[r2SCAN] TaReO2(PO4)2 in P-1, No. 2: crystal density = 5.64 g/cm3, decomposition energy ΔE_d (compound minus competing phases) = 44 meV atom⁻¹, E_coh = 5.98 eV atom⁻¹
[r2SCAN] NiFe2CrO6 in R3, No. 146: crystal density = 5.47 g/cm3, decomposition energy ΔE_d (compound minus competing phases) = 57 meV atom⁻¹, E_coh = 5.16 eV atom⁻¹, N(E_F) = 0.33 per eV per atom